DFT results

Task: estimate the r2SCAN with semicore states result for a Zn atom (bonded to 4 O at 1.93 to 2.07 Å) in amorphous mixed oxide of indium, gallium and zinc in the atomic proportions 2:1:3 (defect-free, quenched sample 3) (remark: such values missed their lab check; a learned potential made the glass).
Answer: ⁶⁷Zn quadrupole coupling constant (C_Q) 13.7 MHz

Task: estimate the LAK on r2SCAN geometries result for a Zn atom (bonded to 4 O at 1.94 to 2.02 Å) in amorphous Ga-Zn oxide (Ga:Zn = 1:2) (defect-free, quenched sample 3) (remark: such values missed their lab check; a learned potential made the glass; the sign means little, as η is near 1).
Answer: ⁶⁷Zn quadrupole coupling constant (C_Q) -19.8 MHz

Task: estimate the LAK on r2SCAN geometries result for a Zn atom (bonded to 4 O; 3.14 Å from the defect) at an O vacancy with one H 2.3 Å away (charge -1; as H on metal; the missing O was bonded to 1 Ga and 3 Zn; the metals nearest to the vacant site are Zn at 1.3 Å, Ga at 1.5 Å, Zn at 2.0 Å, Zn at 2.4 Å and Zn at 3.5 Å) in amorphous Ga-Zn-O with Ga:Zn = 1:5 (remark: such values missed their lab check; a learned potential made the glass; metals trap two of the electrons, and in HSE06 such forms are almost never as stable as charge +1).
Answer: ⁶⁷Zn quadrupole coupling constant (C_Q) 32.0 MHz

Task: estimate the HSE06 on r2SCAN geometries result for a Zn atom (bonded to 4 O; 2.92 Å from the defect) at an O vacancy (charge +2; the missing O was bonded to 1 In and 3 Zn; nearest metals Zn at 2.1 Å, Zn at 2.3 Å, In at 2.6 Å, Zn at 2.9 Å and Zn at 2.9 Å) in amorphous In-Zn-O with In:Zn = 1:2 (remark: such values missed their lab check; a learned potential made the glass).
Answer: ⁶⁷Zn quadrupole coupling constant (C_Q) 23.6 MHz